Simulation summary

## Mo5Si2 in I41/amd
r2SCAN meta-GGA results
formation energy per atom: -0.29 eV per atom